DFT results

[HLE16] USbAsO6 (space group Cm), sheet, 1 layer (remark: doubtful): ionization potential = 7.8 eV
[HSE06+D3] Hf2TiS5Se (space group No. 8), atomically thin sheet, 2 layers: ionization potential = 6.5 eV
[r2SCAN meta-GGA] In2TiF6 (space group No. 12), (010) surface, 3.8 Å film: ionization potential = 6.8 eV
[HISS+SOC] NiS2, atomically thin sheet: ionization potential = 6.9 eV
[rVV10] ordered GaSe0.75S0.25 (space group No. 12), atomically thin sheet, 3 layers (remark: doubtful): ionization potential = 5.5 eV
[MGGAC] MgC2 (space group No. 136), (110) surface, 5.5 Å film: ionization potential = 6.9 eV
[HSE06 hybrid DFT] Rb2HOBr (space group No. 11), (100) surface, 13.1 Å film: ionization potential = 5.3 eV
[HSE06 hybrid DFT] LuTeH (space group P-6m2), (11-20) surface, 3.9 Å film: ionization potential = 6.2 eV
[r2SCAN meta-GGA] In2Ga2S3Se3 (space group No. 5), (100) surface, 19.0 Å film: ionization potential = 6.0 eV
[mBEEF] Sr2In2O5 (space group C2/m), (100) surface, 9.6 Å film: ionization potential = 4.3 eV
[r2SCAN meta-GGA] CsKPdH4 (space group No. 119), (100) surface, 12.1 Å film: ionization potential = 4.5 eV
[DFT-LDA] Hf2TiO6 (space group P42/mnm), (001) surface, 4.7 Å film: ionization potential = 4.6 eV
[HISS] HCoOCl (space group No. 186), (11-20) surface, 4.9 Å film: ionization potential = 9.0 eV
[r2SCAN meta-GGA] Tl2MnSiSe4 (space group No. 121), (100) surface, 4.0 Å film (remark: not the ground state): ionization potential = 5.2 eV
[r2SCAN+rVV10] SrPdF6 (space group No. 166), (11-20) surface, 14.5 Å film: ionization potential = 8.9 eV
[HSE06 hybrid DFT] MgSbSe2I (space group No. 12), (010) surface, 4.0 Å film: ionization potential = 6.6 eV
[r2SCAN meta-GGA] BaAsF (space group No. 12), (010) surface, 8.9 Å film: ionization potential = 2.5 eV
[vdW-DF2] WMoS2Se2 (space group No. 10), atomically thin sheet, 1 layer (remark: doubtful): ionization potential = 6.1 eV
[DFT (PBEsol)] CaMg2S3 (space group No. 71), (010) surface, 10.8 Å film: ionization potential = 5.2 eV
[PBEsol+SOC] K2UO4 (space group No. 139), (001) surface, 13.2 Å film: ionization potential = 3.4 eV
[HISS+SOC] Bi2STeI2 (space group No. 6), atomically thin sheet, 1 layer (remark: doubtful): ionization potential = 6.7 eV
[HSE06 hybrid DFT] InBP2 (space group No. 160), (11-20) surface, 7.3 Å film (remark: doubtful: this k-mesh is coarse for a metal): ionization potential = 5.5 eV
[DFT (PBEsol)] La2NSeF (space group C2/m), (110) surface, 7.6 Å film (remark: doubtful: the cells may differ in a second way, such as a distortion that only some of them made, so their differences needn't come from the stated change): ionization potential = 3.5 eV
[HISS] V2MoO6 (space group P42/mnm), (101) surface, 8.1 Å film: ionization potential = 5.8 eV
[DFT (PBEsol)] LaTlSeTe (space group R3m), (11-20) surface, 11.2 Å film: ionization potential = 4.1 eV
[HISS] K2PtAs2 (space group No. 63), (100) surface, 6.3 Å film: ionization potential = 2.2 eV
[HISS] LaLu2AlO6 (space group No. 31), (110) surface, 9.3 Å film: ionization potential = 5.5 eV
[r2SCAN meta-GGA] Li3Ba2NbN4 (space group No. 15), (001) surface, 14.3 Å film: ionization potential = 3.1 eV
[MS1] AsP (space group P21/m), sheet, 2 layers: ionization potential = 5.6 eV
[r2SCAN+SOC] Pb3S2I2 (space group No. 12), (110) surface, 12.3 Å film: ionization potential = 5.6 eV
[r2SCAN meta-GGA] ScSb5Se3Te6 (space group No. 8), atomically thin sheet, 2 layers (remark: doubtful): ionization potential = 5.2 eV
[HISS+SOC] Pb3CdS2Se2 (space group No. 166), (11-20) surface, 4.2 Å film: ionization potential = 5.7 eV